Calculated properties

We ran HSE06 on LiRuF6 (No. 148) and found that its calculated band gap is 3.6 eV.